Within r2SCAN+rVV10, Ca2LaBiN [P4/mmm] is found to have a V_zz at the N nucleus of -3.04 ×10²¹ V/m², an EFG asymmetry parameter η at the N site of 0.00, an abs(C_Q) for N of 1.50 MHz and a highest zero-field quadrupole resonance frequency of the N nuclei of 1.13 MHz.
Hf2Pd2Ag [P4/mbm] was studied in r2SCAN meta-GGA, where its incompressibility equals 146 GPa.
Gd3Sb5O12 [I-43m] was studied in r2SCAN meta-GGA, where its valence band edge splitting ΔE_v between spin channels equals 0.01 eV and its opposite-spin CBM relative to the overall CBM equals 0.01 eV.
LiCuCoF6 [P42nm] was studied in r2SCAN+U, where its formation energy from the elements equals -2.29 eV per atom.
Within r2SCAN meta-GGA, BaCa2Au9 [R-3m] is found to have an electronic density of states N(E_F) with SO coupling of 0.38 per eV per atom.
Within r2SCAN meta-GGA, TiTe [I41md] is found to have a formation energy from the elements of -0.71 eV per atom.
Within r2SCAN meta-GGA, Cr2FeCo9 [P4/mmm] is found to have an avg. Bader charge (Cr) of 0.75 e, an avg. Bader charge (Fe) of 0.31 e and an avg. Bader charge (Co) of -0.20 e.
MnO(SO4) [P-1] was studied in HSE06 hybrid DFT, where its theoretical E_g^dir equals 0.89 eV.
Within r2SCAN meta-GGA, Nb6FeRu [I4/mmm] is found to have a V_zz at the Fe nucleus of -4.28 ×10²¹ V/m², an EFG asymmetry parameter η at the Fe site of 0.00, a V_zz at the Ru nucleus of -7.85 ×10²¹ V/m², an EFG asymmetry parameter η at the Ru site of 0.00, an abs(C_Q) for Ru of 87.4 MHz and a highest zero-field quadrupole resonance frequency of the Ru nuclei of 26.2 MHz.
Cs2Na(CO3)2 [R-3m] was studied in r2SCAN meta-GGA, where its mean atomic volume equals 16.4 Å3/atom.
Within r2SCAN shifted to the HSE06 gap, ReP3 [Pnma] is found to have a long-wavelength refractive index of 4.43, a clamped-ion dielectric permittivity ε(∞) of 19.6, a refractive index at 589 nm of 4.26, a long-wavelength refractive-index anisotropy of 0.531, a birefringence Δn at 589 nm of 0.718 and a lowest photon energy with direct absorption coefficient α_dir ≥ 1 μm⁻¹ of 0.58 eV.
TiNbAlC [P-6m2] was studied in r2SCAN meta-GGA, where its λ_dip (reflectance) equals 540 nm and its reflectivity at the bottom of the spectral dip equals 42 %.
Within r2SCAN+rVV10 shifted to the HSE06 gap, Cs2Pa2S5 [Cmce] is found to have a long-wavelength refractive index of 3.32, a clamped-ion dielectric permittivity ε(∞) of 11.0, a refractive index at 589 nm of 2.31, a long-wavelength refractive-index anisotropy of 1.314, a birefringence Δn at 589 nm of 0.184 and a lowest photon energy with direct absorption coefficient α_dir ≥ 1 μm⁻¹ of 0.73 eV.
ZrTi3Cu2 [P4mm] was studied in r2SCAN meta-GGA, where its formation energy from the elements equals -0.10 eV per atom.
Within r2SCAN meta-GGA, CrCo2Rh [I-4m2] is found to have a 3d-projected local density of states at the Fermi level per eV per chromium atom of 0.57, a 3d-projected local density of states at the Fermi level per eV per cobalt atom of 0.79 and a 4d-projected local density of states at the Fermi level per eV per rhodium atom of 0.41.
BaAlTaO5 [C2/c] was studied in r2SCAN meta-GGA, where its V_zz at the Ba nucleus equals 19.2 ×10²¹ V/m², its EFG asymmetry parameter η at the Ba site equals 0.33, its abs(C_Q) for Ba equals 110 MHz, its highest zero-field quadrupole resonance frequency of the Ba nuclei equals 55.9 MHz, its V_zz at the Al nucleus equals -0.65 ×10²¹ V/m² and its EFG asymmetry parameter η at the Al site equals 0.58.
Sc8OSe4S3 [R-3m] was studied in r2SCAN meta-GGA, where its V_zz at the O nucleus equals 0.00 ×10²¹ V/m², its V_zz at the S nucleus equals 1.67 ×10²¹ V/m², its EFG asymmetry parameter η at the S site equals 0.72, its abs(C_Q) for S equals 2.80 MHz and its highest zero-field quadrupole resonance frequency of the S nuclei equals 1.52 MHz.
Within r2SCAN meta-GGA, FrPdF5 [Imma] is found to have a m_e* (DOS) of 5.1 m_e, an effective density of states at the conduction band edge at 300 K of 2.9e+20 cm^-3, an energy distance from the lowest conduction band to the next of 1.93 eV, a hole effective mass m_p* of 8.3 m_e, a valence band DOS mass of 10 m_e and a N_V (300 K) of 8.2e+20 cm^-3.
Within r2SCAN+U shifted to the HSE06 gap, KMnSn3O8 [Cm] is found to have a n_b(589 nm) of 1.90, a RI at 589 nm (vibration direction 10° from a) of 1.92 and a n(589 nm) at 34° from c of 1.97.
BaRhAl2 [Cmcm] was studied in r2SCAN meta-GGA, where its ρλ along the worst axis equals 39.3 ×10⁻¹⁶ Ω m².
Ba3GaPu2O9 [P3] was studied in r2SCAN+U, where its Ga–O nearest-neighbor distance equals 1.98 Å, its Pu–O nearest-neighbor distance equals 2.13 Å and its Ba–O nearest-neighbor distance equals 2.93 Å.
SrSeF6 [R-3m] was studied in HSE06 hybrid DFT, where its theoretical E_g^dir equals 5.38 eV and its theoretical energy gap including spin-orbit interaction equals 5.20 eV.
Within r2SCAN meta-GGA, Co2SbTe3 [Pm] is found to have a V_zz at the Sb nucleus of 29.3 ×10²¹ V/m², an EFG asymmetry parameter η at the Sb site of 0.08, an abs(C_Q) for Sb of 384 MHz and a highest zero-field quadrupole resonance frequency of the Sb nuclei of 115 MHz.
CsPbVI6 [P1] was studied in HSE06 hybrid DFT, where its theoretical E_g^dir equals 1.81 eV and its theoretical energy gap including spin-orbit interaction equals 1.53 eV.